Calculated properties

Crystal, Space group, System, Method, Remark, Result
manganese disulfide, R3̄m, "sheet, 1L", LDA, -, cleavage energy 0.1 J/m²
KTlSe3, Cmc21, -, r²SCAN, -, lattice constant a 7.608 Å; lattice constant b 10.51 Å; lattice constant c 7.580 Å
Ti₂InN MAX phase, -, "(112̄0) slab, 4.6 Å thick film", PET-OMat-S (machine-learned potential), -, surface energy 1.8 J/m²
Zr3TiN, R-3m, "O substituting for N, 1 in 7", SevenNet-0 (machine-learned potential), -, substitution energy -1.5 eV
Ta₂Fe₃Ga, P6₃/mmc, -, PBEsol, -, net moment 0.7 μB per atom
Ru₄Rh₅, I4/mmm, "(110) slab, 11.3 Å thick film", LDA, doubtful: it includes the strain energy of another functional's geometry, surface energy 3.7 J/m²
ordered LiIn₂BiSe₀.₅S₁.₅, C2, -, r²SCAN, doubtful, density of states within about 0.4 eV of the Fermi level 0.095 states/eV per atom
Pt₄PdZn₅, P4/mmm, "(101) slab, 11.2 Å thick film", HSE06, -, work function 4.1 eV
Ta₃Pd, Pm3̄n, "Pd-site Au, 1 out of 8", PBEsol, -, density of states within about 0.4 eV of the Fermi level 1.019 states/eV per atom
Ru₂Ni₂Cu₃, R3m, "Ru-site Ag (next to 6 Cu and 6 Ru), 25% Ag doping", r²SCAN, -, lattice constant a 2.598 Å; lattice constant c 43.73 Å; mean distance from the doped site to its 12 nearest neighbours 2.680 Å; change in volume per atom 1.911 %
KP₂BiSe₆, P2₁, "neutral Se-on-Bi antisite, periodic cell with 40 atoms", r2SCAN+rVV10, -, net spin moment of the cell 1 μB; largest spin moment on one atom 0.240 μB
NbMoSe₃Te, Pmn2₁, "sheet, 2L", HISS, -, computed band gap 0.0 eV
ordered Hf₀.₂₅Zr₀.₇₅P, Pm3̄m, "neutral C interstitial, 32-atom host supercell, chemical potentials taken from the elemental phases", r²SCAN, doubtful, defect formation energy 3.2 eV
Al₃PAsSb, C222₁, "(100) slab, 8.7 Å thick film", LDA, -, work function 4.7 eV
ordered Hf₁.₅Zr₀.₅MoGe₂, Amm2, -, PET-OMat-S (machine-learned potential), -, bulk modulus 154 GPa
Ti₃AgTe₆, R3̄, -, GAM, -, density of states within about 0.2 eV of the Fermi level 0.621 states/eV per atom
TaVFe₂P₂, Pmn2₁, -, PBEsol, -, volume 12 Å³ per atom
K₂Na₂HgAs₂, R3̄m, "(0001) slab, 9.4 Å thick film", TM, doubtful: it includes the strain energy of another functional's geometry, surface energy 0.2 J/m²
MgHf₂Ir₃, P4/mmm, -, r²SCAN, -, volume 17 Å³ per atom
YCuAs₂, C2/m, "neutral native Cu interstitial, periodic cell with 32 atoms", r²SCAN, -, density of states within about 0.4 eV of the Fermi level 0.165 states/eV per atom
Pt2Ni3, I4/mmm, "(101) surface, 7.9 Å film", PBEsol, -, surface energy 2.4 J/m²
MnGaGe, P4/nmm, "Mn-site Co, 1 out of 8", MACE-MPA-0 (machine-learned potential), -, substitution energy 0.0 eV
Zr3Te, P4/mmm, -, SevenNet-0 (machine-learned potential), -, volume 22 Å³ per atom
ordered AlP₀.₈Sb₀.₂, Imm2, -, r²SCAN, -, transverse speed of sound in a polycrystal 4.064 km/s; elastic Debye temperature 479.5 K
BaLaNO, R3m, -, PBEsol+D3, -, mean electron mass 0.72 electron masses
Ti₂RuCoSi₂, Pmn2₁, "(100) slab, 5.7 Å thick film", BEEF-vdW, doubtful: it includes the strain energy of another functional's geometry, surface energy 2.4 J/m²
ordered Hg₀.₅Mg₀.₅Te, R3m, "neutral Hg-on-Te antisite (next to 1 Hg and 3 Mg), periodic cell with 28 atoms", HSE06@PBE, -, computed widest gap near the Fermi level 1.217 eV; computed gap between filled and empty levels 1.217 eV
chalcopyrite copper indium sulfide, I4̄2d, "In-site Nb, 1 out of 8", r²SCAN, -, computed gap between filled and empty levels 0.000 eV
Co3Al2Si, P4/mmm, "(110) surface, 3.9 Å film", HSE06, -, computed band gap 0.0 eV
La₃MnGaS₇, P6₃, "neutral O interstitial, periodic cell with 24 atoms", HSE06, not the ground state, computed widest gap near the Fermi level 2.694 eV; computed gap between filled and empty levels 2.694 eV; net spin moment of the cell 10 μB; largest spin moment on one atom 4.445 μB
HfPtSe₃Te, C2/m, "sheet, 1L", rev-vdW-DF2, doubtful, work function 5.0 eV
TaRh₂Ga, P4/mmm, "(110) slab, 8.1 Å thick film", PBEsol, -, computed band gap 0.0 eV